Ta5VSn6 in C2/m
functional: WC
remark: doubtful: it includes the strain energy of another functional's geometry
energy relative to the composition-weighted average of VSn and TaSn in their P6/mmm forms: 9.205 meV/atom